Si–Ge oxidation reaction between HO2⁻ and the Si(GeH3)2F–GeH3 molecular cluster model of SiGe in aqueous solution, 1 M etchant, +3 explicit H2O, multi-step oxidation
functional: PBE0-D3(BJ)/SMD//B3LYP-D4
remark: this method missed its lab check; no saddle was found, so a constrained structure stands in for it
Gibbs energy of the first transition state relative to the separated reactants (Si-O forms, 25 °C): 29.2 kJ/mol

hydrolysis of the Ge-Ge bond in Ge(OH)3-GeH3 (a cluster model of germanium) in aqueous solution, microsolvated by 3 additional waters, in pure water, associative channel
functional: ωB97M-V/C-PCM//B3LYP-D4
remark: this method missed its lab check; in ωB97M-V/SMD it lies below a neighboring minimum, so is no barrier from that side
Gibbs energy of the first transition state relative to the separated reactants (Ge-O forms and 2 H transfers, 25 °C): 88.3 kJ/mol

splitting of the Si–Cl bond in SiH2(SiH3)–Cl (a cluster mimicking Si after halogen-based etching) by molecular water under aqueous conditions, microsolvated by 3 additional waters, in pure water, associative channel
functional: ωB97M-V/C-PCM//B3LYP-D4
remark: this method missed its lab check; no saddle was found, so a constrained structure stands in for it
Gibbs energy of the first transition state relative to the separated reactants (Si-O forms, 25 °C): 25.0 kJ/mol

Si-O bond breaking (Ti silicate cluster: Si(OH)3-OTi(OH)3, attacking species: H2O, assisting species: H3PO4, solvent: water), associative pathway, 3 additional explicit waters, etchant concentration 1 mol/L
functional: LC-ωPBE-D3(BJ)/SMD//B3LYP-D4
remark: this method missed its lab check; in ωB97M-V/SMD it lies below a neighboring minimum, so is no barrier from that side; includes the metal's uptake of water; the metal may hold too few waters; forms with a further bridge, which can be much lower, were left out
Gibbs energy of the first transition state relative to the separated reactants (Si-O forms, 25 °C): 57.1 kJ/mol

Ge-Si oxidation reaction of GeHF2-SiH3 (a molecular model of SiGe) with aqueous peroxyacetic acid, 1 M etchant, +3 explicit H2O, multi-step oxidation
functional: PBE0-D3(BJ)/SMD//B3LYP-D4
remark: this method missed its lab check; in ωB97M-V/SMD it lies below a neighboring minimum, so is no barrier from that side
Gibbs energy of the first transition state relative to the separated reactants (Si-O forms and H transfer, 25 °C): 64.4 kJ/mol

aqueous cleavage of the B-O bond of B(OH)2-OH by H2O2 (keeping its O-O bond), associative pathway, 3 additional explicit waters, etchant concentration 1 mol/L
functional: r2SCAN-D4/SMD//B3LYP-D4
remark: this method missed its lab check; in ωB97M-V/SMD it lies below a neighboring minimum, so is no barrier from that side
Gibbs energy of the first transition state relative to the separated reactants (B-O forms and H transfer, 25 °C): 45.5 kJ/mol
Gibbs energy of the second transition state relative to the separated reactants (H transfer, 25 °C): 38.0 kJ/mol

Ge–H bond oxidation in Ge(GeH3)2F-H (germanium cluster model) by aqueous H2O2, 1 M etchant, +3 explicit H2O, multi-step oxidation
functional: PBE0-D3(BJ)/SMD//B3LYP-D4
remark: this method missed its lab check; in ωB97M-V/SMD it lies below a neighboring minimum, so is no barrier from that side
Gibbs energy of the first transition state relative to the separated reactants (Ge-O forms and 2 H transfers, 25 °C): 61.9 kJ/mol

aqueous SiH2(GeH3)-GeH3 + HCl reaction (Si–Ge cleavage, SiGe cluster model), microsolvated by 3 additional H2O, c(preassociated etchant) = 1 mol/L, direct path without an adduct
functional: PBE0-D3(BJ)/SMD//B3LYP-D4
remark: this method missed its lab check; no saddle was found, so a constrained structure stands in for it
Gibbs energy of the first transition state relative to the separated reactants (Si-Cl forms and Si-Ge breaks, 25 °C): 118.2 kJ/mol